First-principles data

DFT (r2SCAN) run on orthorhombic NaW2O9As in #19 finished: volume = 13.6 Å³/atom
DFT (r2SCAN) run on orthorhombic InAuTi2 in #59 finished: volume = 18.0 Å³/atom
DFT (r2SCAN) run on orthorhombic Cd2LaLiO4 in #63 finished: volume = 12.9 Å³/atom
DFT (r2SCAN) run on tetragonal SnMg2LaSi in #107 finished: volume = 24.1 Å³/atom
DFT (r2SCAN) run on PtSnSe in P213 finished: volume = 21.0 Å³/atom
DFT (r2SCAN) run on Ca2Pd6SiP in Pmmn finished: volume = 18.7 Å³/atom
DFT (r2SCAN) run on monoclinic KGaSe2O8 in #12 finished: volume = 14.6 Å³/atom
DFT (r2SCAN) run on triclinic Cu4Ba2Te4O11Cl4 in #2 finished: volume = 17.8 Å³/atom
DFT (r2SCAN) run on orthorhombic CrTaTi in #74 finished: volume = 16.3 Å³/atom
r²SCAN+U+rVV10 run on triclinic Fe2AgBr6Cl2 in #2 finished: volume = 31.5 Å³/atom
DFT (r2SCAN) run on tetragonal CaSr2PN in #123 finished: volume = 24.1 Å³/atom
DFT (r2SCAN) run on tetragonal Y2BC2 in #139 finished: volume = 14.5 Å³/atom
DFT (r2SCAN) run on La4Rh3Zn in Pmm2 finished: volume = 24.6 Å³/atom
DFT (r2SCAN) run on orthorhombic RhRu2LaB2 in #65 finished: volume = 13.6 Å³/atom
r²SCAN+rVV10 run on La3Pd3Bi4 in I-43d finished: volume = 26.2 Å³/atom
DFT (r2SCAN) run on YCoZn in Amm2 finished: volume = 18.1 Å³/atom